Calculated properties

| formula | symmetry | system | functional | remark | result |
|---|---|---|---|---|---|
| the gas-phase ion-pair formation e⁻ + SnMeF3 → SnMeF2⁺ + F⁻ + e⁻ | - | - | B2GP-PLYP-D3(BJ)//ωB97X-D3(BJ) | not checked against measurements | thermochemical threshold energy at 0 K 9.82 eV |
| bare amorphous InGaZnO4 | - | C atom (bonded to 2 H and 2 C; one of 2 alike) of intact adsorbed Ru(EtCp)2, coverage 0.86 per nm² | r2SCAN ΔSCF on r2SCAN+rVV10 geometries | its lab check passed, but had no case like this; one small patch, and a learned potential made the glass; a bond of the surface opens | core-level C 1s binding energy (from the vacuum level of the adsorbate-free surface, calibrated to one measured line) 291.61 eV |
| polar orthorhombic (Pca21) Hf0.5Zr0.5O2 with Dy on 6.25% of the cation sites and compensating vacancies on 1.56% of the O sites | - | stress-free, one quasi-random Hf15Zr15Dy2O63 cell | r2SCAN+rVV10 | - | mean Born effective charge of Dy 3.98 e; mean Born effective charge of Hf 5.22 e; mean Born effective charge of Zr 5.29 e; mean Born effective charge of O -2.63 e |
| In-Ga-Zn oxide (amorphous, 1:3:2 metal atomic ratio) | - | O atom (bonded to 2 Ga and 1 Zn; 3.89 Å from the defect) at an O vacancy holding one H (charge +1; as H on metal; the missing O was bonded to 2 Ga and 1 Zn; nearest metals Ga at 2.0 Å, Ga at 2.0 Å, Zn at 2.9 Å, Ga at 3.2 Å and Ga at 3.3 Å) | r2SCAN | such values missed their lab check; a learned potential made the glass | quadrupole coupling C_Q of ¹⁷O 3.99 MHz; field-gradient asymmetry η 0.21 |
| BN | P63/mmc | (10-10) surface, layered hexagonal structure, 17.3 Å slab, relaxed in the 1×1 cell, cut between atomic planes 1.44 Å apart, with B and N outermost on both sides | r2SCAN+rVV10 | may be a surface state | depth of the highest filled level below the vacuum level 6.66 eV |
| amorphous HfO2 with 6.7 OH per nm² | - | reaction [C6H6N]* + MoO2Cl2 → Cl* + [C6H6N]MoO2Cl at a full inhibitor layer of aniline (bound by aniline + OH* → C6H6N* + H2O; 4.2 per nm²), 1.19 nm² cell | optB88-vdW//r2SCAN+rVV10 | not checked against measurements; an unconfirmed saddle; one patch of a glass that a learned potential made | transition-state energy (relative to the separated reactants) 0.25 eV; activation barrier (from the adsorbed state) 0.83 eV |
| LaScO3 with the perovskite structure | - | biaxially strained (110) film, ε = -2%, Pnma structure | r2SCAN+rVV10 | not checked against measurements | share of O in the valence band edge 0.96; share of Sc in the conduction band edge 0.58; share of La in the conduction band edge 0.38 |
| Ca and Hf co-doped wurtzite AlN (8.33% and 8.33% of cation sites, respectively) | - | (0001) film, -2% biaxial strain, one Al40Ca4Hf4N48 SQS, single-domain | r2SCAN | not checked against measurements | piezoelectric constant e33 1.22 C/m²; piezoelectric constant e31 -0.70 C/m²; piezoelectric constant e15 -0.49 C/m²; piezoelectric constant e31,f of a clamped film -1.14 C/m² |
| clean (111) surface of iridium | - | Cl atom (bonded to Si, and to Ir of the surface; Cl-Si 2.18 Å, Cl-surface Ir 2.49 Å) of intact adsorbed SiHCl3, adsorbed at a surface density of 0.98 × 10¹⁴ per cm² | PBEsol ΔSCF on r2SCAN+rVV10 geometries | its lab check passed, but had no case like this; partly dissociated, with a bond stretched by over 18%; at best metastable, as a reacted form is lower | core-level Cl 2p3/2 binding energy (from the Fermi level, calibrated to one measured line) 198.98 eV |
| the gas-phase dissociative ionization e⁻ + MoCl4(NEt2) → MoCl4 + NEt2⁺ (rearranged) + 2 e⁻ | - | - | B2GP-PLYP-D3(BJ)//ωB97X-D3(BJ) | not checked against measurements | thermochemical threshold energy at 0 K 7.25 eV |
| gas-phase reaction SiMe3(vinyl) → SiHMe3 + C2H2 | - | - | PBE0-D3(BJ) | not checked against measurements | reaction enthalpy at 298 K 200.8 kJ/mol; reaction entropy at 298 K and 1 bar 137 J/(mol K) |
| GaN | - | Mn_{Ga}, net spin moment: 4 μB for charge 0, 5 μB for charge -1 | HSE06 | such energies were too low in their lab check | vertical emission energy if radiative (electron capture at charge 0) 0.88 eV; vertical photoionization energy (electron release from charge -1) 2.25 eV; vertical emission energy if radiative (hole capture at charge -1) 0.96 eV; vertical photoionization energy (hole release from charge 0) 2.33 eV |